DFT results

| Compound | Space group | System | Method | Remark | Result |
|---|---|---|---|---|---|
| Eu2H3Br | P-3m1 | - | DFT (PBEsol) | - | lattice parameter a 3.964 Å; cell length c 6.882 Å; ρ_calc 6.859 g/cm^3; nearest-neighbor distance averaged over all atoms 2.477 Å; min. internuclear distance 2.310 Å |
| TiWO5 | Pmm2 | substitutional gallium on the titanium site, 25% Ga doping | DFT (r2SCAN) | - | lattice parameter a 3.755 Å; lattice constant b 12.80 Å; cell length c 3.757 Å; average bond length at the dopant site (2 nearest neighbors) 1.865 Å; per-atom volume change ΔV/V_0 -1.569 % |
| A15 Mo3Si | Pm-3n | In substituting for Mo, 1 in 24 | DFT (r2SCAN) | - | lattice parameter a 4.907 Å; average bond length at the dopant site (14 nearest neighbors) 2.887 Å; per-atom volume change ΔV/V_0 1.345 % |
| LaNb2Fe9 | C2/m | substitutional tantalum on the niobium site, 1 in every 6 substituted | DFT (PBEsol) | - | lattice parameter a 8.368 Å; lattice constant b 4.831 Å; cell length c 8.324 Å; average bond length at the dopant site (16 nearest neighbors) 2.849 Å; per-atom volume change ΔV/V_0 -0.011 % |
| Cs2CuAuBr6 | I4/mmm | Ba substituting for Cs, 1 in 8 | DFT (r2SCAN) | - | lattice parameter a 7.606 Å; cell length c 11.18 Å; average bond length at the dopant site (12 nearest neighbors) 3.707 Å; per-atom volume change ΔV/V_0 -2.873 % |
| Nb4Ir5 | I4/mmm | - | DFT (r2SCAN) | doubtful: the cell's symmetry or starting geometry may have kept it from a lower structure | lattice parameter a 8.542 Å; cell length c 3.906 Å |
| Zr4NbC2N3 | R3m | substitutional tin on the zirconium site (site 2 of 4), 25% Sn doping | DFT (r2SCAN) | - | lattice parameter a 3.287 Å; cell length c 44.63 Å; average bond length at the dopant site (6 nearest neighbors) 2.812 Å; per-atom volume change ΔV/V_0 14.22 % |
| beta-CoAl | - | substitutional rhodium on the cobalt site, 1 in every 16 substituted | DFT (r2SCAN) | - | lattice parameter a 2.833 Å; average bond length at the dopant site (8 nearest neighbors) 2.495 Å; per-atom volume change ΔV/V_0 1.261 % |